Formula & Symmetry & Method & Result \\
\hline
monoclinic Pb$_{2}$SiS$_{4}$ (lead thiosilicate) & P2$_{1}$/c & r²SCAN shifted to the HSE06 gap & 589 nm refractive index along an indicatrix axis inclined at 9° to a 2.77; refractive index at 589 nm for light polarized along b 2.81; refractive index at 589 nm approximately along c* 2.90 \\
Sc2Co2Sn2C & C2/m & HSE06 & calculated bandgap energy 0.00 eV \\